Computed values

Formula, Symmetry, Case, Functional, Atomic volume [Å3/atom]
RuCo2IrRh2Al6, Pmm2, -, r2SCAN meta-GGA, 13
monoclinic Mn3Pt5, P2/m, (001) in-plane biaxial strain of +0.5%, GGA-PBEsol, 14